Computed values

ordered W1.5Mo0.5Ru [Amm2]
functional: DFT (PBEsol)
remark: doubtful: the cell and its end members may not have kept one structure
energy of mixing from WMo and WRu in the Amm2 structure: 122.4 meV/atom